DFT results

Q: What does r²SCAN+rVV10//rev-vdW-DF2 give for the reaction Rh(acac)(cod)* → Rh(CH3C(O)CHC(CH2)O)(cod)* + H* on Rh(111) precovered with 5.7 NH per nm² (1.57 nm² cell, acac: acetylacetonate, cod: 1,5-cyclooctadiene) (remark: the same calculation in rev-vdW-DF2 missed its lab check on clean surfaces' barriers; any barrier to entering the layer is left out; the slab's lower magnetic state isn't used)?
A: The Ea,app (from the gas-phase reactant) is -0.70 eV.

Q: What does r²SCAN+rVV10//rev-vdW-DF2 give for SiCl3OC(CH3)(CHC(CH3)(O)) adsorbate on the Ni/Si-terminated (111) surface of NiSi (remark: the same calculation in rev-vdW-DF2 missed its lab check; a lower, chelated state may have been missed)?
A: The binding energy to the surface (negative if bound) is -2.36 eV and the formation energy, gas references CH4, H2O, SiH4, HCl and H2 is 0.67 eV.

Task: estimate the transition-state theory on optB88-vdW//r²SCAN+rVV10 result for HfCl4 adsorbed on a full inhibitor layer of trimethoxy(propyl)silane (bound by Si(nPr)(OMe)3 + H* → SiC5H13O2* + CH4O; 2.5 per nm²), less one molecule per cell, on amorphous HfO2 with 6.7 OH/nm² (in-plane cell area 1.19 nm²) (remark: not checked against measurements; one patch of a glass that a learned potential made; with estimated vibrations).
Answer: kB T² d ln k_des/dT for molecular desorption at 250 °C 1.80 eV, decadic logarithm of the molecular desorption rate constant in s⁻¹ at 150 °C -3.4, decadic logarithm of the molecular desorption rate constant in s⁻¹ at 250 °C 0.7 and decadic logarithm of the molecular desorption rate constant in s⁻¹ at 350 °C 3.5

Task: estimate the DFT (LDA) result for a parallel bilayer of ZrS2 on H-MoTe2 in AbA BcA stacking (sites lettered from the bottom, anions in capitals, strained to a common lattice) (remark: not checked against measurements; rough, as the gap is nearly or fully closed).
Answer: d_int (distance between the layers' facing atomic planes) 2.953 Å, electrostatic potential of the top vacuum region relative to the bottom one -479.2 mV, interlayer C-mode frequency (rigid-layer approximation) 22.1 1/cm and interlayer breathing mode frequency in the rigid-layer approximation 40.4 1/cm

Q: What does harmonic transition-state theory on optB88-vdW//rev-vdW-DF2 give for CH2CH(a) → CH2C(a) + H(a) on the Al-terminated (001) face of θ-CuAl2 (remark: the same calculation in rev-vdW-DF2 missed its lab check on barriers)?
A: The log10 k_fwd (s⁻¹) at 200 °C is 1.8, the log10 k_fwd (s⁻¹) at 300 °C is 3.9, the log10 k_fwd (s⁻¹) at 400 °C is 5.3 and the log₁₀(k_−1/s⁻¹), reverse step, per site with θ = 1 for each reacting adsorbate, T = 300 °C is 9.6.

Q: What does rev-vdW-DF2 give for an adlayer of Cp on Ru/Si-terminated CsCl-type RuSi(110) (slab cell with a surface area of 1.7 nm²)?
A: The work function of the adsorbate-covered surface at 0.6 per nm² is 4.63 eV, the adsorbate Bader charge, averaged over the adlayer, at 0.6 adsorbates/nm² is -0.67 e, the work function of the adsorbate-covered surface at 1.2 per nm² is 4.28 eV, the adsorbate Bader charge, averaged over the adlayer, at 1.2 adsorbates/nm² is -0.73 e, the work function of the adsorbate-covered surface at 1.8 per nm² is 4.09 eV and the adsorbate Bader charge, averaged over the adlayer, at 1.8 adsorbates/nm² is -0.60 e.

Q: What does RPBE ΔSCF on r²SCAN+rVV10 geometries give for a surface Ru atom (bonded to O and 9 Ru, and to Cl of the adsorbate; 1.1 Å below the adsorbate-free surface's top heavy atom; one of 4 alike) beside reacted Si(nPr)Cl3 (split into C3H7ClSi (on O and Ru) and 2 × Cl (on Ru)) on Ru(0001)-p(2×2)-O (θ = 1/4, hcp sites) (surface coverage 0.99 nm⁻²) (remark: its lab check passed, but had no case like this; other products may be lower)?
A: The Ru 3d5/2 binding energy (referenced to the Fermi level, calibrated to one measured line) is 280.08 eV and the Ru 3d5/2 BE shift from the substrate signal is 0.09 eV.

Task: estimate the harmonic transition-state theory on RPBE//rev-vdW-DF2 result for the reaction TiCpCl3* + Al(CH3)2* → TiCpCl2* + Al(CH3)2Cl* on Al-terminated Al3Ti(110) (remark: an adsorbate has partly split; further bonds break past the saddle).
Answer: log₁₀(k_−1/s⁻¹), reverse step, per site with θ = 1 for each reacting adsorbate, T = 300 °C 4.2

Q: What does transition-state theory on HSE06-D3(BJ)//r²SCAN+rVV10 give for the reaction O-H* + SiH2Cl2 → O-SiH2Cl* + HCl on amorphous Al2O3 with 7.2 OH/nm² (lateral cell area 1.11 nm², under 10 Pa of gas) (remark: not checked against measurements; one patch of a glass that a learned potential made; other bonds change too; the slab has a lower form)?
A: The Arrhenius activation energy for product desorption into the gas phase at 250 °C is 0.40 eV and the 250 °C desorption rate constant of the gaseous product, as log10(k/s⁻¹) is 11.2.

Task: estimate the RPBE ΔSCF on r²SCAN+rVV10 geometries result for an F atom (in F5Mo; bonded to Mo, and to Ti of the surface; one of 4 alike) of the adsorbed product of the step MoF6 → MoF5* + F* on bare TiN(100) (coverage 0.86 per nm²) (remark: not checked against measurements; the program warned about the relaxation's electronic state; may be in another magnetic state; the product may have lower forms).
Answer: F 1s binding energy shift relative to F bonded to Mo in gas-phase MoF6 (work function of the adsorbate-free surface added) -5.96 eV

Task: estimate the r²SCAN+rVV10 result for a Co atom (in C10H9Co2O4; bonded to 4 C and Co, and to 2 Al and Ru of the surface) of reacted dicobalt hexacarbonyl tert-butylacetylene (split into C10H9Co2O4 (on Al and Ru), 2 × CO (on Ru) and H (on Ru)) on RuAl(110) (clean surface) (surface coverage 1.00 nm⁻²) (remark: other products may be lower).
Answer: Δz above the uppermost heavy atom of the adsorbate-free surface 2.1 Å

Task: estimate the B2GP-PLYP-D3(BJ)//ωB97X-D3(BJ) result for neutral loss of OH on electron ionization of gaseous ZrF(OH)2 (products: ZrF(OH)⁺ + OH + 2 e⁻) (remark: not checked against measurements).
Answer: reaction threshold energy from thermochemistry at 0 K 12.43 eV

Task: estimate the RPBE result for Pb-alloyed Cu(100), with a top-layer Pb fraction of 0.25 (remark: the added element's arrangement is assumed).
Answer: work function Φ 3.84 eV

Q: What does r²SCAN on r²SCAN+rVV10 geometries give for an unsupported 6-cation-layer ZrO2 (010) slab cleaved from the centrosymmetric orthorhombic Pbcn phase (pristine surface, indexed using lattice parameters 5.0, 5.6 and 5.2 Å) (remark: not checked against measurements)?
A: The energy of the uncleaved crystal above the bulk monoclinic phase (space group P21/c) is 125.9 meV per cation.

Task: estimate the rev-vdW-DF2 result for the step Co(CH2CHCH2)* + H* → Co* + CH3CHCH2* on the Al/Co-terminated CoAl(110) surface (remark: this method missed its lab check; the program warned about an electronic state).
Answer: activation barrier with respect to the separately adsorbed reactants 1.40 eV

Task: estimate the PBE0-D3(BJ) result for the gas-phase reaction MoO2Cl2 + NH3 → MoO2Cl(NH2) + HCl.
Answer: magnitude of the imaginary vibrational frequency at the first-order saddle point 550 1/cm, N···H separation in the TS structure for the bond undergoing scission 1.401 Å, Mo···Cl separation in the TS structure for the bond undergoing scission 3.139 Å, RTS(Cl-H) for bond formation 1.456 Å and RTS(Mo-N) for bond formation 2.039 Å